compound, space group, system, functional, remark, result
the gas-phase dissociative ionization e⁻ + GeF(OH)3 → Ge(OH)3 + F⁺ + 2 e⁻, -, -, B2GP-PLYP-D3(BJ)//ωB97X-D3(BJ), not checked against measurements, thermodynamic energy threshold E_thr at 0 K 22.85 eV
"hydroxylated monoclinic ZrO2(-111), with 4.5 bridging OH per nm²", -, "O atom (bonded to Mo; accepting an H bond from O) of intact adsorbed MoO2Cl2, coverage 0.75 per nm²", r2SCAN ΔSCF on r2SCAN+rVV10 geometries, not checked against measurements; a bond of the surface opens, "O 1s binding energy minus that of O bonded to Mo in gaseous MoO2Cl2 -2.76 eV; O 1s initial-state shift vs. Mo-bound O in MoO2Cl2(g) -1.06 eV; O 1s BE shift due to final-state effects, referenced to O bound to Mo in MoO2Cl2 vapor -1.70 eV"
MnP-type NiSi, Pnma, "vacancy–Ru complex (VNi–RuNi), in the lowest form on its migration path", PBEsol, a rival form or path lies close; not checked against measurements, lowest eigenvalue of the elastic dipole tensor (positive for lattice expansion) -2.5 eV; second-largest principal component of the elastic dipole tensor (positive if the defect expands the lattice) 0.4 eV; largest eigenvalue of the defect force-dipole tensor (positive when the defect expands the lattice) 2.8 eV
bixbyite In2O3, -, "Cr on the In site (CrIn), charge +1, spin 1, on the In site with 6 O at a mean 2.19 Å, about C2 symmetry, nucleus: O with 1 Cr at 1.91 Å and 3 In at 2.26 to 2.32 Å, 1.91 Å from the atom with the most spin, mean of 2 alike", HSE06, -, Fermi contact hyperfine coupling a_iso of ¹⁷O 3.17 MHz; anisotropic ¹⁷O hyperfine coupling constant b (A∥ = a + 2b) 4.90 MHz; ¹⁷O nuclear quadrupole coupling e²Qq/h -4.26 MHz; asymmetry of the EFG tensor 0.77; spin-up minus spin-down electron count in the atom's Voronoi cell -0.030 electrons; spin-up minus spin-down s occupation in the atom's PAW sphere -0.001 electrons
"cleavage of chlorine from surface-bound SiCl2F, with SiClF and Cl both staying adsorbed, on NiSi2(111) terminated by silicon", -, -, r2SCAN+rVV10//rev-vdW-DF2, the same calculation in rev-vdW-DF2 missed its lab check, activation energy (Ea) relative to the adsorbed reactant state 0.93 eV
InGaZnO4, P2/m, "W on In's site next to a vacancy of Ga, with its cations ordered, in its lowest form at each charge", HSE06, the supercell may bias an open shell's anisotropy; it may have changed its form; not checked against measurements, "CTL (+2/+1) referenced to the valence band edge, cell volume changed hydrostatically by +1.5% 0.743 eV; ε(+2/+1) − E_VBM at -2% biaxial (001) strain 0.769 eV"
gas-phase reaction Al(EtCp) → AlH + cyclo[C(CHCH3)CHCHCHCH], -, -, r2SCAN-D4//PBE0-D3(BJ), not checked against measurements, reaction enthalpy at 298 K 297.2 kJ mol⁻¹
InAl7N8 (indium aluminum nitride), Cm, "C in an interstitial position (C_i), an ordered alloy", r2SCAN with HSE06 band edges, a lower state may be missing; the host's gap may be too narrow, (2+/+) thermodynamic transition level above the valence band edge 1.92 eV; (2+/+) thermodynamic transition level below the conduction band edge 2.61 eV; (+/0) thermodynamic transition level above the valence band edge 2.75 eV; (+/0) thermodynamic transition level below the conduction band edge 1.78 eV; (0/-) thermodynamic transition level above the valence band edge 3.77 eV; (0/-) thermodynamic transition level below the conduction band edge 0.76 eV
gaseous TiOF2, -, name: difluorooxotitanium, binary-encounter-Bethe (BEB) theory on Hartree-Fock orbitals with an ωB97M-V threshold, not checked against measurements; its ionization threshold is unsure; Hartree-Fock's electronic state may differ from DFT's, electron-impact TICS at 15 eV 0.183 Å²; electron-impact TICS at 20 eV 1.02 Å²; electron-impact TICS at 30 eV 2.90 Å²; electron-impact TICS at 50 eV 4.84 Å²; electron-impact TICS at 70 eV 5.69 Å²; electron-impact TICS at 100 eV 6.11 Å²
bare Ru(0001) slab, -, "N atom (bonded to 2 H and C, and to Ru of the surface) of intact adsorbed BuNH2, coverage 0.99 per nm²", RPBE ΔSCF on r2SCAN+rVV10 geometries, "its lab check passed, but had no case like this", Fermi-referenced N 1s XPS binding energy calibrated to a single measured peak 399.72 eV
Ta3Al2C (tantalum aluminum carbide), P4_132, r2SCAN structure, HSE06 + Boltzmann transport with a constant mean free path, the same calculation in r2SCAN missed its lab check, initial slope dρ_H/dB of the ordinary Hall resistivity at 295 K (negative if electron-like) -16.6 ×10⁻¹⁰ m³/C
an isolated pair of neutral Tc and Ag atoms, -, "lowest electronic state found, relative to the separate atoms", scalar-relativistic r2SCAN, not checked against measurements, interaction potential at an internuclear distance of 0.35 Å 8095.2 eV; interaction potential at an internuclear distance of 0.4 Å 5554.5 eV; interaction potential at an internuclear distance of 0.45 Å 3948.1 eV; interaction potential at an internuclear distance of 0.5 Å 2905.5 eV; interaction potential at an internuclear distance of 0.6 Å 1663.2 eV; interaction potential at an internuclear distance of 0.7 Å 971.2 eV
gas-phase fragmentation of ZnCl(O2CH) into separated O2CH⁺ (isomerized) and ZnCl⁻ ions by inelastic electron scattering, -, -, ωB97M-V//ωB97X-D3(BJ), not checked against measurements, thermodynamic energy threshold E_thr at 0 K 9.74 eV
electron-induced loss of a singly charged chlorine cation from gas-phase InClBr leaving neutral InBr and 2 free electrons, -, -, PBE0-D3(BJ)//ωB97X-D3(BJ), not checked against measurements, thermodynamic energy threshold E_thr at 0 K 14.96 eV
"dissociative attachment of a free electron to RuFCl2 (gas phase, products RuFCl⁻ and Cl)", -, -, B2GP-PLYP-D3(BJ)//ωB97X-D3(BJ), not checked against measurements; an electronic state is unsure, thermodynamic energy threshold E_thr at 0 K -0.01 eV
ZnTe, F-43m, "interstitial Na at the coherent twin boundary on (111), a rotation twin, charge +1", r2SCAN, not checked against measurements, "minimum segregation energy over sites in the planar fault, for the side of the polar fault on which the defect has the lower energy, negative if bound to the fault -0.187 eV"
gas-phase reaction Mo(CH2CHCH2)4 → Mo(CH2CHCH2)2(CH2CHCH) + CH3CHCH2, -, -, CCSD(T)//PBE0-D3(BJ), the same calculation in ωB97M-V missed its lab check on main-group barriers, ΔH‡_298 (single step) 233.5 kJ mol⁻¹
BHN(C(CH3)(NCH3))(CH3) adsorbed on Cu(111), -, -, rev-vdW-DF2, this method missed its lab check, formation energy w.r.t. BH3(g) + NH3(g) + CH4(g) + H2(g) 2.55 eV
step Si3H8* + F* → SiH3SiH2SiH2* + HF* on TaSi2(10-12) with Si termination, -, -, RPBE//rev-vdW-DF2, not checked against measurements, ΔE of reaction with adsorbates at infinite separation 0.47 eV
Pca2₁ Hf0.5Zr0.5O2 with 6.25% Ce on the cation sites, -, "(001) film at -3% biaxial strain, one quasi-random Hf15Zr15Ce2O64 cell", PBEsol, not checked against measurements, "mean static k value at fixed strain 23.4; static dielectric constant normal to the film at fixed strain 25.6; mean electronic dielectric constant 5.52; long-axis (a) static dielectric constant, strain-clamped 20.3; clamped static relative permittivity along b 24.3; static dielectric tensor component ε33 at fixed strain, with 3 along the polar axis c 25.6"
gas-phase dissociative electron attachment e⁻ + ReO2(OMe) → ReO(OMe) + O⁻, -, -, CCSD(T)//ωB97X-D3(BJ), not checked against measurements; some of this molecule's thresholds have a large triples correction, thermodynamic energy threshold E_thr at 0 K 5.60 eV
Ti(C2H5)(CH3)Cl2 on Al-terminated γ-TiAl(110), -, -, optB88-vdW//rev-vdW-DF2, the same calculation in rev-vdW-DF2 missed its lab check, "E_form using solid Ti and CH4, HCl and H2 gases as references -2.80 eV"
3C-SiC, F-43m, "interstitial H next to interstitial H, in its lowest form at each charge", HSE06, the pair may not be bound; it may have changed its form; not checked against measurements, "ε(+2/0) − E_VBM at -2% (001) biaxial strain, lowest-energy orientation 0.847 eV"
a single Au adatom on Ti(0001), -, -, PBEsol, the program warned about an electronic state, "nearest Ti neighbor distance in the transition-state geometry of the most favorable hop 2.59 Å; perpendicular height at the transition state for the most favourable hop, referenced to the clean surface's highest atom 1.94 Å; adatom local spin magnetic moment, magnitude, by Hirshfeld analysis at the saddle of the minimum-barrier hop 0.02 μB"
"hydroxylated α-Al2O3(0001), with 15.3 bridging OH per nm²", -, "band of the O-H stretch of OH bonded to Mo (one mode per cell) at the reacting site after the step O-MoF5* + H2O → O-MoF4(OH)* + HF (earlier: MoF6 binds at O-H and loses F as HF), 1.4 nm² cell", PBEsol, the product may have lower forms, average bond length for the stretching mode 0.976 Å
"anion dissociation (VF5⁻ → VF4⁻ + F, gas phase)", -, -, ωB97M-V//ωB97X-D3(BJ), not checked against measurements; far from the other functionals, dissociation energy at 0 K 3.67 eV
Nb(N(CH3)2)5* → Nb(N(CH3)2)4* + N(CH3)2* on the Si-terminated NbSi2(10-12) surface, -, -, RPBE//rev-vdW-DF2, "an earlier saddle may be higher; the reactant is unbound in this method, so this means little", activation energy (Ea) relative to the adsorbed reactant state 0.85 eV
[In(C3H2O4)(OH)(H2O)3] in water, -, "octahedral, singlet, ligand bound by 2 carboxyl O; ligand, in any protonation state: malonate", ωB97M-V/SMD//B3LYP-D4 with 12 explicit outer waters, -, total IAO charge of the explicit outer hydration shell 0.08 e
a-InGaZnO (In:Ga:Zn = 3:1:2), -, "O atom (bonded to 1 In and 2 Zn; 3.07 Å from the defect) at an O vacancy holding two H (charge +2; as one H on metal and a hydroxyl; the missing O was bonded to 4 In; nearest metals In at 2.0 Å, In at 2.2 Å, In at 2.3 Å, In at 2.5 Å and Ga at 3.5 Å)", HSE06 on r2SCAN geometries, such values missed their lab check; a learned potential made the glass; includes a lasting rearrangement of the glass, ¹⁷O quadrupole coupling constant (C_Q) 4.74 MHz
the reaction AlH3* → AlH2* + H* on Al-terminated Al3Ti(110), -, -, rev-vdW-DF2, this method puts whole depositions too far uphill, ΔE of reaction with adsorbates at infinite separation 0.05 eV
gas-phase dissociative electron attachment e⁻ + SiEtCl → SiCl⁻ + C2H5, -, -, ωB97M-V//ωB97X-D3(BJ), not checked against measurements, thermodynamic energy threshold E_thr at 0 K 1.90 eV
the gas-phase reaction Ga(NEtMe) → Ga + NEtMe, -, -, a collision-limit estimate on r2SCAN-D4//PBE0-D3(BJ), not checked against measurements, log10 of the upper-bound first-order rate constant (s⁻¹) in the high-pressure limit at 200 °C -15.2; log10 of the upper-bound first-order rate constant (s⁻¹) in the high-pressure limit at 300 °C -9.6; log10 of the upper-bound first-order rate constant (s⁻¹) in the high-pressure limit at 400 °C -5.7